Simulation summary

When a neutral Ta vacancy in NaBi2TaO6 (space group R3) (40-atom cell) is calculated with r²SCAN, the mean outward shift of the defect site's first shell of neighbours is 0.384 Å and the largest shift of a host atom is 0.515 Å.
When a V_Ge[0] center in La2Rh3Ge (space group P6_3/mmc, No. 194) (36-atom simulation cell) is calculated with r²SCAN, the mean outward shift of the defect site's first shell of neighbours is 0.133 Å and the largest shift of a host atom is 0.166 Å.
When a V_Ga[0] center (site 3 of 7) in Ga7As4Sb3 (space group Cm, No. 8) (28-atom simulation cell) is calculated with r²SCAN, the mean outward shift of the defect site's first shell of neighbours is -0.337 Å and the largest shift of a host atom is 0.819 Å.
We ran r²SCAN on a V_O[0] center (site 3 of 3) in Cr2Si2O7 (space group C2/m, No. 12) (33-atom simulation cell) (remark: not the ground state) and found that its mean outward shift of the defect site's first shell of neighbours is 0.077 Å and its largest shift of a host atom is 0.896 Å.
We ran GGA-PBEsol on a neutral Mn vacancy in Heusler Co2MnGa (space group Fm-3m) (32-atom cell) and found that its mean outward shift of the defect site's first shell of neighbours is 0.003 Å and its largest shift of a host atom is 0.021 Å.
When a V_Mo[0] center in ScMo2Al4 (space group I4/mmm, No. 139) (28-atom simulation cell) is calculated with r²SCAN, the mean outward shift of the defect site's first shell of neighbours is -0.026 Å and the largest shift of a host atom is 0.085 Å.
We ran r²SCAN on a neutral Ti-on-Sr antisite in SrTiF5 (space group C2/c) (28-atom cell) and found that its mean outward shift of the defect site's first shell of neighbours is -0.177 Å and its largest shift of a host atom is 0.385 Å.
When a V_Ge[0] center in AgAlGeS4 (space group I-4, No. 82) (35-atom simulation cell) is calculated with r²SCAN, the mean outward shift of the defect site's first shell of neighbours is -0.549 Å and the largest shift of a host atom is 0.952 Å.
We ran r²SCAN on a V_Ni[0] center (next to 6 Au and 6 Ni) in Ni7Au2 (space group P-31m, No. 162) (27-atom simulation cell) and found that its mean outward shift of the defect site's first shell of neighbours is -0.011 Å and its largest shift of a host atom is 0.028 Å.
We ran r²SCAN on an In_Ga[0] center (site 3 of 3) in InGa5P6 (space group P-4m2, No. 115) (24-atom simulation cell) and found that its mean outward shift of the defect site's first shell of neighbours is 0.133 Å and its largest shift of a host atom is 0.142 Å.
When a V_Nb[0] center in TiNbSi4 (space group C2/m, No. 12) (36-atom simulation cell) is calculated with r²SCAN, the mean outward shift of the defect site's first shell of neighbours is -0.122 Å and the largest shift of a host atom is 0.177 Å.
We ran r²SCAN on a V_Cu[0] center in Sr3FeCu2O9 (space group P-3, No. 147) (45-atom simulation cell) and found that its mean outward shift of the defect site's first shell of neighbours is 0.134 Å and its largest shift of a host atom is 0.166 Å.
When an As_Mn[0] center in MnRu2As (space group P4/mmm, No. 123) (32-atom simulation cell) is calculated with r²SCAN, the mean outward shift of the defect site's first shell of neighbours is -0.035 Å and the largest shift of a host atom is 0.090 Å.
When a Sn_Al[0] center (4-fold site) in Ba3Sr2Al5Sn (space group P-6m2, No. 187) (33-atom simulation cell) is calculated with r²SCAN, the mean outward shift of the defect site's first shell of neighbours is 0.098 Å and the largest shift of a host atom is 0.155 Å.
When a V_Ga[0] center (site 1 of 2) in In4Ga2AlAs7 (space group Cm, No. 8) (42-atom simulation cell) is calculated with r²SCAN, the mean outward shift of the defect site's first shell of neighbours is -0.565 Å and the largest shift of a host atom is 2.146 Å.
When a V_Ti[0] center in TiTaNb2N4 (space group P4mm, No. 99) (32-atom simulation cell) is calculated with r²SCAN, the mean outward shift of the defect site's first shell of neighbours is 0.051 Å and the largest shift of a host atom is 0.193 Å.